DFT results

C2CdO6Zn (#148) by DFT (PBEsol) => extraordinary minus ordinary refractive index -0.255
CdTe, at 3 GPa by DFT (PBE) => extraordinary minus ordinary refractive index 0.000